Calculated properties

With r²SCAN, we obtain for PtNi3Al4 (R3) (remark: doubtful: it includes the strain energy of another functional's geometry) a formation energy of -0.75 eV atom⁻¹.

With PBEsol, we obtain for LiInTe (Pnma, no. 62) a formation energy of -0.56 eV atom⁻¹.

Calculations on cubic Sc2O3 (Ia-3) with MACE-MPA-0 (machine-learned potential) yield a formation energy of -3.71 eV atom⁻¹. Measurements on it find a formation enthalpy of -455.4 kcal/mol (298 K).

Calculations on TiRu3Al2 (P-3m1) with PBE yield a formation energy of -0.73 eV atom⁻¹.

Calculations on Sr3FeMoO7 (I4mm) with PBE (remark: doubtful) yield a formation energy of -2.36 eV atom⁻¹.

With PBE, we obtain for InCu7O4 (C2/m) a formation energy of -0.39 eV atom⁻¹.

With PW91, we obtain for SnSi2 (Fm-3m, no. 225) a formation energy of 0.76 eV atom⁻¹.

With LDA, we obtain for PtTiS2Se2 (P2/m, no. 10) (remark: doubtful: it includes the strain energy of another functional's geometry) a formation energy of -0.89 eV atom⁻¹.

Calculations on Nb2CaSrO6 (P4/mmm, no. 123) with r²SCAN (remark: doubtful: it includes the strain energy of another functional's geometry) yield a formation energy of -3.08 eV atom⁻¹.

Calculations on Al4RhNi3 (Im-3m, no. 229) with PET-OMat-S (machine-learned potential) yield a formation energy of -0.73 eV atom⁻¹.

With r²SCAN+rVV10, we obtain for Ga5AlAs6 (P3m1) (remark: doubtful: it includes the strain energy of another functional's geometry) a formation energy of -0.45 eV atom⁻¹.

With vdW-DF-cx, we obtain for Cu3Au-type Pt3Mn (remark: doubtful: it includes the strain energy of another functional's geometry) a formation energy of -0.30 eV atom⁻¹.